DFT results

At the HSE06 hybrid DFT level, BaMg28Cd2ZnO32 [#139] shows a calculated VBM–CBM gap of 4.5 eV.

At the r2SCAN meta-GGA level, the (0001) surface plane of Nb4AlC3 MAX phase shows a γ_surf of 2.3 J m-2.

At the r2SCAN meta-GGA level, orthorhombic calcium bismuth niobate shows a bulk modulus of 76 GPa.

According to r2SCAN meta-GGA, Pd3Bi2Te2 [#12] has a density ρ of 9.77 g/cm^3, an energy above the convex hull of competing phases of 35 meV per atom, a cohesive energy per atom of 3.37 eV atom⁻¹ and a DOS at the Fermi level of 0.27 per eV per atom.